Computed values

* hydrogen-covered 2×1 silicon (001) surface, band of the wag of GeH2 bonded to two Si (mixed with the twist of GeH2 bonded to two Si; 2 modes per cell) at the reacting site before the step H* + H* → H2(g) (with one atom from each of two neighbouring top atoms that aren't dimerised (GeH-H and GeH-H); each site atom also has an outer H), 2.4 nm² cell: DFT (PBEsol) (remark: not checked against measurements; rough, from few k-points) infrared intensity per cell, sum of the two in-plane polarizations 1200 km/mol
* hexagonal La2O3, nitrogen–nitrogen complex (N_O–N_O), in its lowest form at each charge: r2SCAN meta-GGA (remark: the pair may not be bound; not checked against measurements) minimum principal component of the elastic dipole tensor, charge state -2, Fermi level at the valence band maximum (positive for expansion) 1.7 eV, elastic dipole tensor, middle principal component, q = -2, EF at VBM, positive if the defect expands the lattice 10.4 eV, maximum eigenvalue of the elastic dipole tensor Pij for q = -2 and EF = E_VBM (positive = expansive) 10.7 eV